First-principles data

Task: estimate the r2SCAN+U result for Ba3MnTi2O9 in P-3m1.
Answer: Ti quadrupolar coupling constant C_Q (absolute value) 0.237 MHz and highest-frequency Ti NQR line 0.051 MHz

Q: What does r2SCAN+rVV10 give for CuZrTe2 in P21/m?
A: The Zr quadrupolar coupling constant C_Q (absolute value) is 16.7 MHz and the highest-frequency Zr NQR line is 4.68 MHz.